At the r²SCAN level, phosphorus at a Σ5 coincidence-site-lattice symmetric tilt boundary in fcc Rh, (210) plane and [001] tilt axis (interstitial, 3.1 solute atoms/nm²) shows a minimum P-Rh distance of 2.25 Å, a Bader partial charge on the P solute of 0.09 e and a dilation normal to the GB plane relative to the clean GB of 0.25 Å.